Computed values

ordered HgSe0.75S0.25 (#115)
functional: a search for other structures (r2SCAN+rVV10, from learned potentials' guesses)
energy of the lowest competing structure found in a search relative to this crystal: -27 meV atom⁻¹

Ag2CdSiSe3S (#31)
functional: a search for other structures (r2SCAN, from learned potentials' guesses)
energy of the lowest competing structure found in a search relative to this crystal: -4 meV atom⁻¹

ordered Mg0.25Cd0.25Zn0.5Se (#82)
functional: a search for other structures (r2SCAN+rVV10, from learned potentials' guesses)
energy of the lowest competing structure found in a search relative to this crystal: 2 meV atom⁻¹